HSE06 gives nitrogen on the arsenic site neighboring interstitial hydrogen in zinc-blende GaAs (charge 0, spin 1/2, about C3v symmetry) an integrated spin density summed over all As sites of 0.26 electrons, an integrated spin density summed over all Ga sites of 0.47 electrons, an integrated spin density summed over all H sites of 0.20 electrons and an integrated spin density summed over all N sites of 0.07 electrons.

DD-PBE0 on HSE06 geometries gives arsenic on the nitrogen site neighboring lithium on the gallium site in wurtzite GaN (P6_3mc) (charge -1, spin 1/2, about C3v symmetry) an integrated spin density summed over all As sites of 0.45 electrons, an integrated spin density summed over all Ga sites of 0.10 electrons, an integrated spin density summed over all Li sites of 0.04 electrons and an integrated spin density summed over all N sites of 0.41 electrons.